Simulation summary

monoclinic Mn₂Pd₈Zn (C2/m) / r2SCAN meta-GGA / absolute value of the nuclear quadrupole coupling constant of zinc: 2.93 MHz / highest zero-field quadrupole resonance frequency of the Zn nuclei: 0.830 MHz
MoPd2Pt (I4/mmm) / r2SCAN meta-GGA / absolute value of the nuclear quadrupole coupling constant of palladium: 15.2 MHz / highest zero-field quadrupole resonance frequency of the Pd nuclei: 4.57 MHz
tetragonal MgPdPt₂ (P4/mmm) / r2SCAN meta-GGA / absolute value of the nuclear quadrupole coupling constant of palladium: 52.6 MHz / highest zero-field quadrupole resonance frequency of the Pd nuclei: 15.8 MHz
tetragonal MgPt₂In (P4/mmm) / r2SCAN meta-GGA / absolute value of the nuclear quadrupole coupling constant of indium: 39.1 MHz / highest zero-field quadrupole resonance frequency of the In nuclei: 6.51 MHz